First-principles data

formula & system & functional & remark & result \\
\hline
the gas-phase reaction TiBr4 + SiH4 → TiHBr3 + SiH3Br & - & ωB97M-V//PBE0-D3(BJ) & not checked against measurements & one-step activation enthalpy at 298 K relative to the separated reactants 123.2 kJ mol⁻¹; Gibbs free energy of activation at 298 K and 1 bar (one step, relative to separated reactants) 160 kJ mol⁻¹; Gibbs free energy of activation at 500 K and 1 bar (one step, relative to separated reactants) 186 kJ mol⁻¹; Gibbs free energy of activation at 700 K and 1 bar (one step, relative to separated reactants) 213 kJ mol⁻¹ \\
gas-phase reaction GaCl2(NEt2) → GaHCl2 + EtN=CHMe & - & ωB97M(2)//PBE0-D3(BJ) & not checked against measurements & ΔH‡_298K for a single step 161.7 kJ mol⁻¹ \\
gas-phase reaction Mo(CO)5 + Si(OH)(OSiH3)3 → MoH(OSi(OSiH3)3)(CO)5 & second reactant: a molecular model of a lone silanol; surface modeled: silica & PW6B95-D3(BJ)//ωB97X-D3(BJ) & not checked against measurements & activation enthalpy at 298 K relative to the separated reactants on the singlet surface 68.5 kJ mol⁻¹ \\
gas-phase reaction Ru(EtCp)(dmpd) + Si(NH2)4 → Ru(NHSi(NH2)3)(dmpd) + EtCpH & second reactant: a molecular model of an amino group; surface modeled: silicon nitride; EtCpH: 1-ethylcyclopentadiene, dmpd: 2,4-dimethylpentadienyl & PBE0-D3(BJ)//ωB97X-D3(BJ) & not checked against measurements; the saddle lies below the separated products; another of the model's groups binds in the highest saddle, which may lie too low & activation enthalpy at 298 K relative to the separated reactants on the singlet surface 140.6 kJ mol⁻¹ \\
gas-phase reaction SiF2(CH3)2 → SiF2CH2 + CH4 & - & optB88-vdW//PBE0-D3(BJ) & the same calculation in ωB97M-V missed its lab check on main-group barriers & activation enthalpy ΔH‡ at 298 K, one step 361.4 kJ mol⁻¹ \\
gas-phase reaction SiPh(OMe)3 + H2O → Si(OH)(OMe)3 + C6H6 & - & r²SCAN-D4//PBE0-D3(BJ) & not checked against measurements; the barrier from the reactants' complex may be much higher & one-step activation enthalpy at 298 K relative to the separated reactants 124.6 kJ mol⁻¹ \\
gas-phase reaction Ru(tmm)(CO)2 + Si(NH2)(OSiH3)3 → RuH(NHSi(OSiH3)3)(tmm)(CO)2 & second reactant: a molecular model of an amino group on oxide; surface modeled: silicon oxynitride; tmm: trimethylenemethane & r²SCAN-D4//ωB97X-D3(BJ) & not checked against measurements & activation enthalpy at 298 K relative to the separated reactants on the triplet surface 170.0 kJ mol⁻¹ \\
gas-phase reaction Ti(NMe2)3(NiPr2) → TiH(NMe2)3 + iPrN=CMe2 & - & ωB97M-V//PBE0-D3(BJ) & not checked against measurements & ΔH‡_298K for a single step 173.5 kJ mol⁻¹; single-step Gibbs free energy barrier at 298 K and 1 bar 176 kJ mol⁻¹; single-step Gibbs free energy barrier at 500 K and 1 bar 177 kJ mol⁻¹; single-step Gibbs free energy barrier at 700 K and 1 bar 179 kJ mol⁻¹ \\
gas-phase reaction Al(CH2CHCH2)(N(CH3)2)2 → AlH(CH2CHCH2)(N(CH3)2) + CH3NCH2 & - & rev-vdW-DF2//PBE0-D3(BJ) & the same calculation in ωB97M-V missed its lab check on main-group barriers; the saddle lies below the separated products & activation enthalpy ΔH‡ at 298 K, one step 147.9 kJ mol⁻¹ \\
gas-phase reaction InI3 + H2S → InI2(SH) + HI & - & PBE0-D3(BJ) & not checked against measurements; the saddle lies below the separated products; the barrier from the reactants' complex may be much higher & one-step activation enthalpy at 298 K relative to the separated reactants 23.7 kJ mol⁻¹; ΔS^‡ of the elementary step at 298 K and 1 bar, vs. separated reactants -140 J/(mol K) \\
gas-phase reaction Si(CH3)3(NHSi(CH3)3) + Si(OH)2(OSiH3)2 → Si(CH3)3(OSi(OH)(OSiH3)2) + Si(CH3)3(NH2) & second reactant: a molecular model of a geminal silanol; surface modeled: silica & ωB97M-V//ωB97X-D3(BJ) & not checked against measurements & activation enthalpy at 298 K relative to the separated reactants on the singlet surface 51.8 kJ mol⁻¹ \\
gas-phase reaction SbMe3 + H2O → SbMe2(OH) + CH4 & - & ωB97M(2)//PBE0-D3(BJ) & not checked against measurements; the barrier from the reactants' complex may be much higher & one-step activation enthalpy at 298 K relative to the separated reactants 182.2 kJ mol⁻¹ \\
the gas-phase ligand exchange SiCl4 + Al(N(CH3)2)3 → SiCl3N(CH3)2 + Al(N(CH3)2)2Cl & - & PW6B95-D3(BJ)//ωB97X-D3(BJ) & not checked against measurements & activation enthalpy at 298 K relative to the separated reactants on the singlet surface 3.8 kJ mol⁻¹ \\
the gas-phase reaction AsH2(iPr) → AsH + C3H8 & - & CCSD(T)//ωB97M-V & not checked against measurements; the products need a change of spin & ΔH‡_298K for a single step 200.3 kJ mol⁻¹ \\
gas-phase reaction Sn(OEt)4 → SnH(OEt)3 + MeCHO & - & ωB97M-V//PBE0-D3(BJ) & not checked against measurements & ΔH‡_298K for a single step 191.0 kJ mol⁻¹; single-step Gibbs free energy barrier at 298 K and 1 bar 193 kJ mol⁻¹; single-step Gibbs free energy barrier at 500 K and 1 bar 193 kJ mol⁻¹; single-step Gibbs free energy barrier at 700 K and 1 bar 192 kJ mol⁻¹ \\
gas-phase reaction Cu(acac)2 → Cu(acac)(CH3) + CH3C(O)CHCO & acac: acetylacetonate & PBE0-D3(BJ) & the same calculation in ωB97M-V missed its lab check on main-group barriers; the saddle lies below the separated products; a bond opens before this saddle, over an unknown barrier & activation enthalpy ΔH‡ at 298 K, one step 234.3 kJ mol⁻¹; activation entropy at 298 K and 1 bar (one step) 23 J/(mol K) \\
the gas-phase protolysis TaF5 + HCl → TaClF4 + HF & - & r²SCAN-D4//ωB97X-D3(BJ) & the same calculation in ωB97M-V missed its lab check on activation energies; the saddle lies below the separated products & activation enthalpy at 298 K relative to the separated reactants on the singlet surface 5.4 kJ mol⁻¹ \\
the gas-phase reaction Zn(OiPr)2 + H2O → Zn(OH)(OiPr) + iPrOH & - & PBE0-D3(BJ) & not checked against measurements; the saddle lies below the separated products; the reactants first form a complex; the barrier from the reactants' complex may be much higher & one-step activation enthalpy at 298 K relative to the separated reactants -27.0 kJ mol⁻¹; ΔS^‡ of the elementary step at 298 K and 1 bar, vs. separated reactants -158 J/(mol K) \\
gas-phase reaction Si(OCH3)3(CH2CH2CH3) + Si(OH)(OSiH3)3 → Si(OCH3)2(CH2CH2CH3)(OSi(OSiH3)3) + CH3OH & second reactant: a molecular model of a lone silanol; surface modeled: silica & ωB97M-V//ωB97X-D3(BJ) & not checked against measurements & activation enthalpy at 298 K relative to the separated reactants on the singlet surface 48.9 kJ mol⁻¹ \\
gas-phase reaction Si(NHMe)(NMe2)3 → SiH(NMe2)3 + HN=CH2 & - & ωB97M-V//PBE0-D3(BJ) & not checked against measurements & ΔH‡_298K for a single step 330.7 kJ mol⁻¹; single-step Gibbs free energy barrier at 298 K and 1 bar 338 kJ mol⁻¹; single-step Gibbs free energy barrier at 500 K and 1 bar 342 kJ mol⁻¹; single-step Gibbs free energy barrier at 700 K and 1 bar 346 kJ mol⁻¹ \\
gas-phase reaction SnH3(tBu) → SnH2 + isobutane & - & CCSD(T)//PBE0-D3(BJ) & not checked against measurements & ΔH‡_298K for a single step 205.3 kJ mol⁻¹ \\
gas-phase reaction SiMe3(NiPr2) → SiHMe3 + iPrN=CMe2 & - & r²SCAN-D4//PBE0-D3(BJ) & not checked against measurements & ΔH‡_298K for a single step 303.2 kJ mol⁻¹ \\
the gas-phase reaction WH6 + H2O → WH5(OH) + H2 & - & CCSD(T)//PBE0-D3(BJ) & not checked against measurements; the reactants first form a complex; the barrier from the reactants' complex may be much higher & one-step activation enthalpy at 298 K relative to the separated reactants -24.9 kJ mol⁻¹ \\
gas-phase ligand exchange TiCpCl3 + Si2H6 → TiHCpCl2 + SiH3SiH2Cl & - & ωB97M-V//ωB97X-D3(BJ) & not checked against measurements & activation enthalpy at 298 K relative to the separated reactants on the singlet surface 105.2 kJ mol⁻¹ \\
gas-phase abstraction pathway from ZrCl4 + H to ZrCl3 + HCl & - & CCSD(T)//ωB97X-D3(BJ) & the same calculation in ωB97M-V missed its lab check on activation energies; its basis overbinds saddles with such heavy atoms, so the barrier is probably too low & enthalpic barrier at 298 K from infinitely separated reactants along the doublet reaction path 48.2 kJ mol⁻¹ \\
gas-phase reaction CoCp(CO) + C6H5OH → CoH(OC6H5)Cp(CO) & second reactant: a molecular model of a phenolic hydroxyl; surface modeled: an oxidised carbon mask, or a resist & PW6B95-D3(BJ)//ωB97X-D3(BJ) & not checked against measurements & activation enthalpy at 298 K relative to the separated reactants on the triplet surface 123.0 kJ mol⁻¹ \\
gas-phase reaction SiMe3(NiPr2) → SiMe3(NHiPr) + propene & - & ωB97M-V//PBE0-D3(BJ) & not checked against measurements & ΔH‡_298K for a single step 279.2 kJ mol⁻¹; single-step Gibbs free energy barrier at 298 K and 1 bar 281 kJ mol⁻¹; single-step Gibbs free energy barrier at 500 K and 1 bar 281 kJ mol⁻¹; single-step Gibbs free energy barrier at 700 K and 1 bar 282 kJ mol⁻¹ \\
gas-phase reaction Zr(OMe)4 + H2S → Zr(OMe)3(SH) + MeOH & - & PBE0-D3(BJ) & not checked against measurements; the saddle lies below the separated products; the barrier from the reactants' complex may be much higher & one-step activation enthalpy at 298 K relative to the separated reactants 2.0 kJ mol⁻¹; ΔS^‡ of the elementary step at 298 K and 1 bar, vs. separated reactants -142 J/(mol K) \\
gas-phase reaction Zn(acac)2 + HF → ZnF(acac) + Hacac & acac: acetylacetonato & PBE0-D3(BJ) & not checked against measurements; the saddle lies below the separated products; the barrier from the reactants' complex may be much higher & one-step activation enthalpy at 298 K relative to the separated reactants 3.2 kJ mol⁻¹; ΔS^‡ of the elementary step at 298 K and 1 bar, vs. separated reactants -130 J/(mol K) \\
gas-phase reaction AlH(CH3)Br → Al(CH3) + HBr & - & RPBE//PBE0-D3(BJ) & the same calculation in ωB97M-V missed its lab check on main-group barriers; the saddle lies below the separated products & activation enthalpy ΔH‡ at 298 K, one step 232.1 kJ mol⁻¹ \\
gas-phase reaction C6H5NH2 + SiF(OSiH3)3 → HF + Si(OSiH3)3(NHC6H5) & second reactant: a molecular model of a fluoride; surface modeled: silica & PBE0-D3(BJ)//ωB97X-D3(BJ) & not checked against measurements & activation enthalpy at 298 K relative to the separated reactants on the singlet surface 89.3 kJ mol⁻¹ \\
vapor-phase H2O addition to MoO2Cl2 producing MoO(OH)2Cl2 & - & r²SCAN-D4//ωB97X-D3(BJ) & not checked against measurements & activation enthalpy at 298 K relative to the separated reactants on the singlet surface 54.5 kJ mol⁻¹ \\